DFT results

Within r²SCAN+rVV10, Sr8As2P3 [Cmmm] is found to have a states at the Fermi level per eV per atom of its element (Sr 4d) of 0.21, a states at the Fermi level per eV per atom of its element (As 4s) of 0.011, a states at the Fermi level per eV per atom of its element (As 4p) of 0.080 and a states at the Fermi level per eV per atom of its element (P 3p) of 0.051.